First-principles data

According to r2SCAN with spin–orbit coupling, holes in defect chalcopyrite CdAl$_{2}$S$_{4}$ (space group I-4) has a Seebeck coefficient at 300 K and a carrier concentration of 1e+18 cm⁻³ of 766 μV/K, a Seebeck coefficient at 300 K and a carrier concentration of 1e+19 cm⁻³ of 568 μV/K, a Seebeck coefficient at 300 K and a carrier concentration of 1e+20 cm⁻³ of 371 μV/K and a Seebeck coefficient at 300 K and a carrier concentration of 1e+21 cm⁻³ of 183 μV/K.
At the r2SCAN with spin–orbit coupling level, electrons in RbNbB2O6 (space group Pmn21) shows a Seebeck coefficient at 300 K and a carrier concentration of 1e+18 cm⁻³ of -534 μV/K, a Seebeck coefficient at 300 K and a carrier concentration of 1e+19 cm⁻³ of -339 μV/K, a Seebeck coefficient at 300 K and a carrier concentration of 1e+20 cm⁻³ of -166 μV/K and a Seebeck coefficient at 300 K and a carrier concentration of 1e+21 cm⁻³ of -63 μV/K.